## amorphous In-Ga-Zn-O (In:Ga:Zn = 1:4:1), O atom (bonded to 1 In, 1 Ga and 1 Zn; 2.83 Å from the defect) at an O vacancy (charge 0; the missing O was bonded to 1 In and 2 Ga; nearest metals Ga at 1.8 Å, In at 1.8 Å, Ga at 2.6 Å, Ga at 3.3 Å and Ga at 3.3 Å)
r2SCAN results
remark: such values missed their lab check; a learned potential made the glass
C_Q (e²qQ/h) of ¹⁷O: 5.52 MHz
electric field gradient asymmetry parameter: 0.51

## InAs (F4̄3m, cubic), stretched equally in all directions within (111), thickness unconstrained
r2SCAN results
volume strain ε_V at 12% in-plane biaxial strain: 18.2 %
volume strain ε_V at 14% in-plane biaxial strain: 21.5 %
volume strain ε_V at 16% in-plane biaxial strain: 24.7 %
volume strain ε_V at 18% in-plane biaxial strain: 28.0 %
volume strain ε_V at 20% in-plane biaxial strain: 31.6 %
volume strain ε_V at 22% in-plane biaxial strain: 35.1 %